Computed values

ωB97X-D3(BJ) run on gaseous RuBr(CO)4⁻, singlet, anion of: bromotetracarbonylruthenium finished: Ru-Br internuclear distance = 2.595 Å, shortest distance from the central ruthenium atom to a ligand carbon atom = 1.849 Å, longest centre–ligand distance r_max(Ru–C) = 1.933 Å, smallest Br–Ru–C bond angle = 87 degrees, largest angle subtended at Ru by Br and C = 180 degrees, C-Ru-C bond angle (min.) = 93 degrees
PBE0-D3(BJ)//ωB97X-D3(BJ) run on gas-phase dissociation SiH3(SMe) → SiH3 + SMe (remark: not checked against measurements) finished: 0 K bond dissociation energy = 3.47 eV
r²SCAN run on oxygen vacancy near the a-Al2O3/a-InGa3Zn2O8 interface, 1.1 Å into the amorphous InGa3Zn2O8 from interface 1, total charge 0, reaction: the O vacancy + H2 → 2 H on its cations (remark: one path at one site in one model; not checked against measurements) finished: initial-state energy relative to the isolated neutral site and gas-phase H2 = 0.40 eV, saddle-point energy relative to the neutral site and H2 at infinite separation = 0.97 eV, final-state energy, EFS, with the bare neutral site and H2 in the gas phase as the energy zero = -0.47 eV
r²SCAN run on an O vacancy near the interface of amorphous HfO2 on amorphous In2O3, 1.0 Å into the amorphous HfO2 from interface 1, total charge +1, reaction: H in the O vacancy → the vacancy + H on a nearby anion (remark: one path at one site in one model; not checked against measurements) finished: forward reaction barrier = 1.56 eV, reverse barrier = 1.53 eV, reaction energy (negative = exothermic) = 0.03 eV
LAK run on cubic Laves phase Al2Lu [Fd-3m], r2SCAN structure finished: ⟨vF⟩ = 5.69 ×10⁵ m/s
ωB97M-V//ωB97X-D3(BJ) run on gas-phase dissociation GaMe(NMe2)⁺ → GaMe⁺ + NMe2 (remark: not checked against measurements) finished: D(0 K) = 3.20 eV
B2GP-PLYP-D3(BJ)//ωB97X-D3(BJ) run on the gas-phase dissociative ionization e⁻ + BF3(thf) → BF2(thf) + F⁺ + 2 e⁻, thf: tetrahydrofuran (remark: not checked against measurements) finished: minimum energy thermochemically required for the reaction at 0 K = 24.77 eV
r2SCAN+rVV10//rev-vdW-DF2 run on Al(C2H5)2 adsorbed on the Al-terminated RuAl(100) surface (remark: the same calculation in rev-vdW-DF2 missed its lab check) finished: E_form (ref. Al(s), CH4(g), H2(g)) = 2.51 eV
ωB97M-V//ωB97X-D3(BJ) run on gaseous Ir(cod), name: (1,5-cyclooctadiene)iridium finished: Ir 5d character of the vertically ionized orbital = 55 %, C 2p character of the vertically ionized orbital = 34 %, weight of the vertical-ionisation hole orbital outside the span of the occupied free-atom shells = 7 %, RMS radius of the orbital vacated by vertical ionization = 1.7 Å
rev-vdW-DF2//r2SCAN+rVV10 run on ZnEt2 adsorbed on Ge(100)-(2×1), with one OH and one H on each dimer, and every OH on the same side of the row, coverage 0.78 per nm², intact (remark: not checked against measurements; at best metastable, as a reacted form is lower in r2SCAN+rVV10) finished: E_ads (negative for stable adsorption) = -0.64 eV
ωB97X-D3(BJ) run on gaseous CI4⁻, doublet, anion of: tetraiodomethane finished: zero-point vibrational energy (ZPVE) = 0.118 eV, lowest harmonic vibrational frequency = 62 cm^-1, max. harmonic vib. freq. = 474 cm^-1
scalar-relativistic CCSD(T) run on an isolated pair of neutral P and Ag atoms, lowest electronic state found, relative to the separate atoms (remark: not checked against measurements) finished: potential energy of interaction with the atoms 1.2 Å apart = 40.66 eV, potential energy of interaction with the atoms 1.3 Å apart = 25.67 eV, potential energy of interaction with the atoms 1.4 Å apart = 15.97 eV, potential energy of interaction with the atoms 1.5 Å apart = 9.843 eV, potential energy of interaction with the atoms 1.6 Å apart = 5.650 eV, potential energy of interaction with the atoms 1.8 Å apart = 1.062 eV
RPBE run on C11b-WSi2(110)/F (7.1 nm⁻²)/C11b-WSi2(110) stack, stack order bottom → top, close-packed rows ∥ (remark: the same calculation in r2SCAN missed its lab check; an idealized interface; the parted faces rebuild; a lower structure may exist) finished: W_sep at the weakest cut = 0.98 J/m²
r2SCAN+rVV10 run on SiMe3(NHSiMe3) adsorbed on bare α-MoO3(010), molecularly adsorbed at 0.77 per nm² (remark: the gap nearly closes, so it's sensitive to the cell and method) finished: net QTAIM charge of the adsorbate = 0.18 e, adsorption-induced vacuum level shift = -0.48 eV
ωB97M-V//ωB97X-D3(BJ) run on gas-phase ion-pair formation e⁻ + Ta(NEt)I3 → TaI3⁻ + NEt⁺ (rearranged) + e⁻ (remark: not checked against measurements; the double hybrid and the other functionals disagree) finished: minimum energy thermochemically required for the reaction at 0 K = 11.00 eV
r²SCAN run on silicon, B-Cu pair (B(Si)–Cu(i)), defect charge of 0 (remark: such values missed their lab check; one k-point can split like atoms by about 0.3 eV; the frozen core may make Si's shifts 10 to 20% too large) finished: ΔEB(Si 2p) relative to the perfect crystal (initial state, mean of 3 atoms 2.1 Å from the defect centre) = 0.22 eV, Si 2p binding energy shift from the defect-free crystal in the initial-state approximation, for one atom 3.1 Å from the defect centre (lower value of 2 site types at this distance) = 0.06 eV, initial-state Si 2p core-level binding energy shift relative to the pristine crystal, averaged over 3 atoms at 3.1 Å from the defect center (higher value of 2 inequivalent site types at that distance) = 0.20 eV, ΔEB(Si 2p) relative to the perfect crystal (initial state, mean of 3 atoms 3.7 Å from the defect centre) = 0.14 eV, initial-state ΔBE(Si 2p) vs. defect-free crystal (single atom at r = 3.9 Å from defect center) = -0.02 eV, ΔEB(Si 2p) relative to the perfect crystal (initial state, mean of 3 atoms 4.6 Å from the defect centre) = -0.08 eV
PBEsol + non-self-consistent spin-orbit coupling on rescaled r2SCAN geometries run on PtAl [P213], free-standing 1.72 nm thick (110) film, 30 atomic layers, both faces Al-terminated and cut 0.65 Å above the next Al/Pt layer finished: electronic density of states at the Fermi energy, N(EF) = 0.314 states/(eV atom)
r²SCAN run on monoclinic ZrO2 [P21/c], interstitial H, net spin 1 μB at charge 0 and 0 μB at charge -1, in a metastable form at charge 0 (remark: one charge is never the lowest (negative U); such energies were too low in their lab check) finished: vertical emission energy for recombination of a conduction band electron with the defect in charge state 0 = 0.41 eV, vertical optical ionization energy, electron to the conduction band, initial charge state -1 = 3.68 eV
PBE0-D3(BJ)//ωB97X-D3(BJ) run on gas-phase reaction Hf(CH3)2Cp2 + Si(OH)2(OSiH3)2 → Hf(OSi(OH)(OSiH3)2)(CH3)Cp2 + CH4, second reactant: a molecular model of a geminal silanol; surface modeled: silica (remark: not checked against measurements) finished: reaction enthalpy ΔHr (298 K) = -203.3 kJ/mol
HSE run on aluminum nitride, substitutional Pt impurity at the Al site (Pt(Al)) finished: zero-phonon line (ZPL) for hole capture at q = -1 = 2.82 eV, Franck–Condon shift for hole capture at charge -1 = 0.62 eV, mean phonon energy Eph for capture of a hole by the -1 charge state = 73 meV, lower limit of the Huang-Rhys parameter for hole capture at q = -1 = 8.5, crossing-point barrier for nonradiative multiphonon hole capture by the center in charge state -1 = 1.98 eV, peak emission energy Eem for hole capture at charge -1 (if radiative) = 2.21 eV
rev-vdW-DF2 run on Ta(cyclo[CCHCHCHCH]) adsorbed on Si-terminated TaSi2(10-12) finished: net atoms-in-molecules (AIM) charge of the adsorbate = -0.04 e, work function change upon adsorption at one adsorbate per 1.53 nm² = -0.53 eV, top harmonic vibrational frequency of the adsorbed species = 3146 cm^-1
HSE06-D3(BJ)//r2SCAN+rVV10 run on fluorine-passivated α-Al2O3(0001) with 15.3 fluorine atoms per nm², reaction AlCl* + F* + SiCl4(g) → AlCl2* + SiFCl3(g) at a top Al atom (originally bonded to 3 O and 3 F), 1.37 nm^2 surface supercell (remark: not checked against measurements; a state may be metastable) finished: reaction energy of the ligand uptake step = 0.68 eV
r2SCAN with HSE06 band edges run on α-gallium oxide [R-3c, rhombohedral], Ti interstitial (Ti(i)), growth conditions chosen to minimise the dopant's formation energy, Ti chemical potential -3.44 eV referenced to the element (remark: a lower state may be missing; an unsure finite-size correction; not checked against measurements) finished: formation energy at the VBM for charge state +3 = -5.79 eV
r2SCAN-D4/SMD//B3LYP-D4 run on Si-O bond cleavage in Si(OH)3-OH by H2SO4 in aqueous solution, explicit solvation by 3 extra waters, 1 molar etchant in preassociated form, associative channel (remark: this method missed its lab check) finished: overall free-energy barrier ΔG‡ (25 °C, largest climb from the reactants or any earlier minimum) = 46.6 kJ/mol, base-10 logarithm of the per-bond Eyring rate in s⁻¹ at 25 °C and a pre-associated etchant concentration of 1 mol L⁻¹ = 4.6